DFT results

Calculations on the displacement of 3 H₂O from [Hf(OH)₂(H₂O)₆]²⁺(aq) by C₅H₈O₂(aq) to form [Hf(C₅H₇O₂)(OH)(H₂O)₄]²⁺(aq) (ligand, in any protonation state: acetylacetonate) with r2SCAN-D4/SMD//B3LYP-D4 with 12 explicit outer waters (remark: not checked against measurements, and ωB97M-V/SMD's mean absolute error on binding constants is 1.8 log units) yield a log10 of the equilibrium constant at 25 °C of 10.6. Calculations on the complexation reaction [MoO(O₂)₂(H₂O)₂] + H₂O₂ ⇌ [MoO(H₂O₂)(O₂)₂(H₂O)] + H₂O in aqueous medium (ligand, in any protonation state: peroxide) with DLPNO-CCSD(T)/CBS//B3LYP-D4 plus ωB97M-V/SMD solvation with no outer waters (remark: not checked against measurements, and ωB97M-V/SMD's mean absolute error on binding constants is 8.1 log units) yield a log10 of the equilibrium constant at 25 °C of -3.5. Calculations on the aqueous equilibrium [WO4]²⁻ + H3PO4 + H2O ⇌ [WO2(HPO4)(OH)2(H2O)]²⁻ (ligand, in any protonation state: phosphate) with r2SCAN-D4/SMD//B3LYP-D4 with 12 explicit outer waters (remark: not checked against measurements, and ωB97M-V/SMD's mean absolute error on binding constants is 1.8 log units) yield a log10 of the equilibrium constant at 25 °C of 3.7. Calculations on the aqueous equilibrium [TiO(H2O)5]²⁺ + NO3⁻ + H⁺ ⇌ [Ti(NO3)(OH)(H2O)4]²⁺ + H2O (ligand, in any protonation state: nitrate) with PBE0-D3(BJ)/SMD//B3LYP-D4 with no outer waters and a literature proton hydration energy (remark: not checked against measurements, and ωB97M-V/SMD's mean absolute error on binding constants is 8.1 log units) yield a log10 of the equilibrium constant at 25 °C of -6.0. Calculations on ligand substitution in aqueous medium ([Ti(OH)₄(H₂O)₂] + H⁺ + HCO₃⁻ ⇄ [Ti(HCO₃)(OH)₃(H₂O)₂] + H₂O) (ligand, in any protonation state: carbonate) with r2SCAN-D4/SMD//B3LYP-D4 with 12 explicit outer waters (remark: not checked against measurements, and ωB97M-V/SMD's mean absolute error on binding constants is 1.8 log units) yield a log10 of the equilibrium constant at 25 °C of 8.9. Calculations on the aqueous-phase ligand substitution step [Sn(OH)₆]²⁻ + H₃PO₄ ⇄ [Sn(HPO₄)(OH)₄(H₂O)]²⁻ + H₂O (ligand, in any protonation state: phosphate) with ωB97M-V/C-PCM//B3LYP-D4 with no outer waters (remark: not checked against measurements, and ωB97M-V/SMD's mean absolute error on binding constants is 8.1 log units) yield a log10 of the equilibrium constant at 25 °C of 20.6. With PBE0-D3(BJ)/SMD//B3LYP-D4 with 12 explicit outer waters, we obtain for the reaction [Si(C₂H₄NO₂)(OH)₄]⁻ + C₂H₅NO₂ ⇌ [Si(C₂H₄NO₂)₂(OH)₃]⁻ + H₂O in aqueous solution (ligand, in any protonation state: glycinate) (remark: not checked against measurements, and ωB97M-V/SMD's mean absolute error on binding constants is 1.8 log units) a log10 of the equilibrium constant at 25 °C of -5.2. With ωB97M-V/C-PCM//B3LYP-D4 with no outer waters, we obtain for the aqueous equilibrium [TaO(OH)3(H2O)2] + C4H6O6 ⇌ [Ta(C4H4O6)(OH)3(H2O)] + 2 H2O (ligand, in any protonation state: L-tartrate) (remark: not checked against measurements, and ωB97M-V/SMD's mean absolute error on binding constants is 8.1 log units) a log10 of the equilibrium constant at 25 °C of 14.0.